Simulation summary

Compound  Symmetry  Method  Result
YScSe2  No. 160  DFT-r2SCAN  ωp 1.68 eV; rms band velocity at the Fermi level 3.14 ×10⁵ m/s; product of resistivity and mean free path 57.0 ×10⁻¹⁶ Ω m²; plasma frequency along the direction where it is lowest 1.45 eV; largest principal value of ωp 1.78 eV; resistivity × MFP along the best axis 51.3 ×10⁻¹⁶ Ω m²
CsCeSeF2  No. 63  r2SCAN+rVV10  ωp 0.53 eV; rms band velocity at the Fermi level 1.29 ×10⁵ m/s; product of resistivity and mean free path 410 ×10⁻¹⁶ Ω m²; plasma frequency along the direction where it is lowest 0.01 eV; largest principal value of ωp 0.67 eV; resistivity × MFP along the best axis 265 ×10⁻¹⁶ Ω m²
Pd2GaAl8  No. 12  DFT-r2SCAN  ωp 4.67 eV; rms band velocity at the Fermi level 7.82 ×10⁵ m/s; product of resistivity and mean free path 19.0 ×10⁻¹⁶ Ω m²; plasma frequency along the direction where it is lowest 4.13 eV; largest principal value of ωp 5.37 eV; resistivity × MFP along the best axis 15.2 ×10⁻¹⁶ Ω m²
Mg2Rh2P  No. 127  DFT-r2SCAN  ωp 4.48 eV; rms band velocity at the Fermi level 5.46 ×10⁵ m/s; product of resistivity and mean free path 14.2 ×10⁻¹⁶ Ω m²; plasma frequency along the direction where it is lowest 3.88 eV; largest principal value of ωp 5.49 eV; resistivity × MFP along the best axis 10.9 ×10⁻¹⁶ Ω m²
NiRh4Zn2Ge  No. 123  DFT-r2SCAN  ωp 4.05 eV; rms band velocity at the Fermi level 5.62 ×10⁵ m/s; product of resistivity and mean free path 20.6 ×10⁻¹⁶ Ω m²; plasma frequency along the direction where it is lowest 3.94 eV; largest principal value of ωp 4.11 eV; resistivity × MFP along the best axis 19.2 ×10⁻¹⁶ Ω m²
Y3Pt4Si2  No. 12  DFT-r2SCAN  ωp 3.69 eV; rms band velocity at the Fermi level 4.82 ×10⁵ m/s; product of resistivity and mean free path 18.4 ×10⁻¹⁶ Ω m²; plasma frequency along the direction where it is lowest 2.80 eV; largest principal value of ωp 4.80 eV; resistivity × MFP along the best axis 11.8 ×10⁻¹⁶ Ω m²
Ca2Ag9Zn3  No. 21  DFT-r2SCAN  ωp 5.17 eV; rms band velocity at the Fermi level 7.42 ×10⁵ m/s; product of resistivity and mean free path 15.1 ×10⁻¹⁶ Ω m²; plasma frequency along the direction where it is lowest 4.99 eV; largest principal value of ωp 5.41 eV; resistivity × MFP along the best axis 14.0 ×10⁻¹⁶ Ω m²
W2Fe  No. 140  DFT-r2SCAN  ωp 2.99 eV; rms band velocity at the Fermi level 2.76 ×10⁵ m/s; product of resistivity and mean free path 15.7 ×10⁻¹⁶ Ω m²; plasma frequency along the direction where it is lowest 2.95 eV; largest principal value of ωp 3.06 eV; resistivity × MFP along the best axis 15.6 ×10⁻¹⁶ Ω m²
MgSc3S4  No. 139  DFT-r2SCAN  ωp 4.70 eV; rms band velocity at the Fermi level 6.51 ×10⁵ m/s; product of resistivity and mean free path 15.1 ×10⁻¹⁶ Ω m²; plasma frequency along the direction where it is lowest 2.42 eV; largest principal value of ωp 5.50 eV; resistivity × MFP along the best axis 11.3 ×10⁻¹⁶ Ω m²
Ni2AgAl3  No. 123  DFT-r2SCAN  ωp 6.66 eV; rms band velocity at the Fermi level 8.56 ×10⁵ m/s; product of resistivity and mean free path 9.74 ×10⁻¹⁶ Ω m²; plasma frequency along the direction where it is lowest 6.61 eV; largest principal value of ωp 6.69 eV; resistivity × MFP along the best axis 9.52 ×10⁻¹⁶ Ω m²
SrPtN  No. 123  DFT-r2SCAN  ωp 5.38 eV; rms band velocity at the Fermi level 8.34 ×10⁵ m/s; product of resistivity and mean free path 14.2 ×10⁻¹⁶ Ω m²; plasma frequency along the direction where it is lowest 1.85 eV; largest principal value of ωp 8.95 eV; resistivity × MFP along the best axis 5.18 ×10⁻¹⁶ Ω m²
Ti4Nb2In  No. 12  DFT-r2SCAN  ωp 2.90 eV; rms band velocity at the Fermi level 2.54 ×10⁵ m/s; product of resistivity and mean free path 16.1 ×10⁻¹⁶ Ω m²; plasma frequency along the direction where it is lowest 1.99 eV; largest principal value of ωp 3.50 eV; resistivity × MFP along the best axis 11.5 ×10⁻¹⁶ Ω m²
Ca2Mg5Ag3  No. 36  DFT-r2SCAN  ωp 4.27 eV; rms band velocity at the Fermi level 5.86 ×10⁵ m/s; product of resistivity and mean free path 17.0 ×10⁻¹⁶ Ω m²; plasma frequency along the direction where it is lowest 3.41 eV; largest principal value of ωp 5.24 eV; resistivity × MFP along the best axis 12.3 ×10⁻¹⁶ Ω m²
Ba3SrAg4  No. 6  DFT-r2SCAN  ωp 2.58 eV; rms band velocity at the Fermi level 3.68 ×10⁵ m/s; product of resistivity and mean free path 28.9 ×10⁻¹⁶ Ω m²; plasma frequency along the direction where it is lowest 2.34 eV; largest principal value of ωp 2.79 eV; resistivity × MFP along the best axis 26.2 ×10⁻¹⁶ Ω m²
LaAu2Zn  No. 62  DFT-r2SCAN  ωp 2.38 eV; rms band velocity at the Fermi level 3.15 ×10⁵ m/s; product of resistivity and mean free path 29.4 ×10⁻¹⁶ Ω m²; plasma frequency along the direction where it is lowest 2.25 eV; largest principal value of ωp 2.56 eV; resistivity × MFP along the best axis 26.8 ×10⁻¹⁶ Ω m²
Ti4W2C3S3  No. 15  DFT-r2SCAN  ωp 2.86 eV; rms band velocity at the Fermi level 3.39 ×10⁵ m/s; product of resistivity and mean free path 21.5 ×10⁻¹⁶ Ω m²; plasma frequency along the direction where it is lowest 2.24 eV; largest principal value of ωp 3.15 eV; resistivity × MFP along the best axis 18.3 ×10⁻¹⁶ Ω m²
Ba3CuSn3  No. 12  DFT-r2SCAN  ωp 1.64 eV; rms band velocity at the Fermi level 2.85 ×10⁵ m/s; product of resistivity and mean free path 57.3 ×10⁻¹⁶ Ω m²; plasma frequency along the direction where it is lowest 0.76 eV; largest principal value of ωp 2.41 eV; resistivity × MFP along the best axis 30.8 ×10⁻¹⁶ Ω m²
Mg5Ag3  I4/mmm  DFT-r2SCAN  ωp 7.27 eV; rms band velocity at the Fermi level 12.0 ×10⁵ m/s; product of resistivity and mean free path 11.6 ×10⁻¹⁶ Ω m²; plasma frequency along the direction where it is lowest 6.64 eV; largest principal value of ωp 7.57 eV; resistivity × MFP along the best axis 10.8 ×10⁻¹⁶ Ω m²
IrPd2Zn8  No. 71  DFT-r2SCAN  ωp 5.45 eV; rms band velocity at the Fermi level 7.36 ×10⁵ m/s; product of resistivity and mean free path 13.1 ×10⁻¹⁶ Ω m²; plasma frequency along the direction where it is lowest 4.49 eV; largest principal value of ωp 6.14 eV; resistivity × MFP along the best axis 11.1 ×10⁻¹⁶ Ω m²
TiMnRuGa  No. 216  DFT-r2SCAN  ωp 1.23 eV; rms band velocity at the Fermi level 1.45 ×10⁵ m/s; product of resistivity and mean free path 50.4 ×10⁻¹⁶ Ω m²
Sr2Au2In  C2/c  DFT-r2SCAN  ωp 3.29 eV; rms band velocity at the Fermi level 4.20 ×10⁵ m/s; product of resistivity and mean free path 21.1 ×10⁻¹⁶ Ω m²; plasma frequency along the direction where it is lowest 3.01 eV; largest principal value of ωp 3.75 eV; resistivity × MFP along the best axis 17.3 ×10⁻¹⁶ Ω m²
Zr3Mn2  No. 15  DFT-r2SCAN  ωp 2.39 eV; rms band velocity at the Fermi level 2.08 ×10⁵ m/s; product of resistivity and mean free path 19.4 ×10⁻¹⁶ Ω m²; plasma frequency along the direction where it is lowest 2.09 eV; largest principal value of ωp 2.55 eV; resistivity × MFP along the best axis 17.5 ×10⁻¹⁶ Ω m²
BaSr3Mg8  No. 160  DFT-r2SCAN  ωp 3.46 eV; rms band velocity at the Fermi level 4.17 ×10⁵ m/s; product of resistivity and mean free path 19.4 ×10⁻¹⁶ Ω m²; plasma frequency along the direction where it is lowest 3.36 eV; largest principal value of ωp 3.50 eV; resistivity × MFP along the best axis 18.8 ×10⁻¹⁶ Ω m²
SrAg3Ge  No. 107  DFT-r2SCAN  ωp 3.96 eV; rms band velocity at the Fermi level 5.83 ×10⁵ m/s; product of resistivity and mean free path 19.9 ×10⁻¹⁶ Ω m²; plasma frequency along the direction where it is lowest 3.73 eV; largest principal value of ωp 4.39 eV; resistivity × MFP along the best axis 16.6 ×10⁻¹⁶ Ω m²